Computed values

compound; space group; case; functional; remark; result
GeSi5N8; Pm; neutral germanium-on-silicon antisite (Ge_{Si}) (site 2 of 5), relative to the pure elements, supercell of 28 atoms; PW91; doubtful: it includes the strain energy of another functional's geometry; energy of formation 3.03 eV
Ir; -; neutral carbon at an interstitial site (C_{i}), calculated in a cell of 27 atoms; PBEsol; -; average DOS within approximately ±0.4 eV of the Fermi level 0.904 states/eV per atom
SiGeO4; P-421m; (100) surface, 6.5 Å film; rigid-ion Morse (force field); -; surface formation energy 1.90 J m⁻²
Al4W; P1; neutral tungsten-on-aluminum antisite (W_{Al}) (site 6 of 7), 30-atom supercell, W-rich conditions; r2SCAN; -; energy of formation 0.84 eV
ZnO; -; neutral zinc vacancy (V_{Zn}), calculated in a cell of 36 atoms; PBE; -; "mean outward relaxation of the nearest neighbours around the defect 0.217 Å; maximum host-atom displacement Δr_max 0.278 Å"
MoSi2-type FeAl2; I4/mmm; (100) surface, 7.4 Å film; r2SCAN+rVV10; doubtful; calculated energy gap 0.00 eV
ZrSnS4; P2/m; sheet, 1 layer; TPSS; doubtful: it includes the strain energy of another functional's geometry; enthalpy of formation -0.96 eV per atom
GaInAl2O6; P-3m1; neutral interstitial oxygen (O_{i}), relative to the pure elements, supercell of 30 atoms; MACE-MPA-0+D3(BJ) (machine-learned potential); -; energy of formation 1.90 eV
WSeTe; P-3m1; sheet, 2 layers; LDA (VWN); -; calculated E_g (direct) 1.254 eV
NiCoFe2(1 1 0) slab; P4/mmm; 6.8 Å thick; LDA; -; "average distance from each atom to its closest neighbor 2.388 Å; distance between the top and bottom atomic planes of the slab 5.194 Å; minimum nearest-neighbour distance 2.382 Å"
WTaS3Se; P3m1; neutral tungsten-on-tantalum antisite (W_{Ta}), relative to the pure elements, supercell of 24 atoms; MACE-MPA-0 (machine-learned potential); doubtful: it includes the strain energy of another functional's geometry; energy of formation 0.53 eV
SnMnCu2(1 0 0) slab; Ama2; 6.4 Å thick; MACE-MPA-0 (machine-learned potential); not the ground state; surface formation energy 0.89 J m⁻²